Formula & Space group & Case & Functional & Remark & Isotropic component of the germanium-73 hyperfine tensor [MHz] & ⁷³Ge dipolar hyperfine constant T (A∥ = a_iso + 2T) [MHz] \\
\hline
zinc-blende SiGe & F-43m, cubic & Mn(Si) defect, an ordered alloy, charge 0, spin 3/2, about C3v symmetry, nucleus: Ge with 4 Si at 2.40 to 2.41 Å, 6.05 Å from the atom with the most spin, mean of 6 alike & DD-PBE0 on HSE06 geometries & may be spin-contaminated; sensitive to the k-mesh; the isotropic part lacks core polarization & 0.35 & 0.40 \\
diamond-cubic germanium & - & v(Ge)-Ga(Ge) pair, at the measured lattice, charge -2, spin 1/2, about Cs symmetry, nucleus: Ge with 3 Ge at 2.49 to 2.52 Å, with the most spin, mean of 2 alike & PBEsol on HSE06 geometries & probably depends on the cell's size; sensitive to the k-mesh; the isotropic part lacks core polarization & -108 & -4.42 \\